Within DFT-HSE06, a neutral Al vacancy (site 1 of 3) in InAlSb2 (space group Pm) (48-atom cell, from the pure elements) (remark: doubtful: it includes the strain energy of another functional's geometry) is found to have an energy of formation of 3.2 eV.

A neutral Al vacancy defect (Vac_Al) (next to 6 Al, 4 Cu and 1 Pt) in trigonal Pt₂Ni₂Cu₂Al₉ (space group #164) (45-atom cell, from the pure elements) was studied in DFT-PBEsol, where its energy of formation equals 1.6 eV.

Within DFT-PBEsol, a neutral La-on-Ca antisite in Ca2LaFeO6 (space group R-3) (40-atom cell, from the pure elements) (remark: not the ground state) is found to have an energy of formation of -2.3 eV.

Within rVV10, a neutral native Se interstitial (Seᵢ) in monoclinic Hf₃Se₄Te₂ (space group #12) (27-atom cell, from the pure elements) is found to have an energy of formation of 1.5 eV.

A neutral Al vacancy defect (Vac_Al) (next to 8 Al, 2 Mo and 2 W) in orthorhombic TiWMoAl₉ (space group #42) (36-atom cell, from the pure elements) was studied in r2SCAN+SOC (remark: doubtful: it includes the strain energy of another functional's geometry), where its energy of formation equals 1.1 eV.

A neutral Si vacancy defect (Vac_Si) (site 2 of 5) in monoclinic Si₄C (space group #5) (40-atom cell, Si-rich) was studied in DFT-r2SCAN, where its energy of formation equals 3.2 eV.

Within BEEF-vdW, a neutral In vacancy defect (Vac_In) in tetragonal Pd₉CuIn₂ (space group #123) (24-atom cell, from the pure elements) (remark: doubtful: it includes the strain energy of another functional's geometry) is found to have an energy of formation of 2.6 eV.

Within SevenNet-l3i5 (machine-learned potential), a neutral Rh vacancy defect (Vac_Rh) (12-fold site) in hexagonal BaRh₆Ge₄ (space group #187) (33-atom cell, from the pure elements) is found to have an energy of formation of 0.6 eV.